Calculated properties

Calculations on near-interfacial V_O defect containing 2 added H atoms, m-HfO2(001) on a-SiO2 (d = 5.9 Å from interface 1 into m-HfO2) with HSE06 hybrid DFT (remark: one site in one model; a metastable level; the passivant doesn't stay bonded at the defect; its depth differs with its charge; this method missed its lab check) yield a height of the +3/+2 charge-state transition level above the valence band maximum of monoclinic HfO2 of 0.02 eV.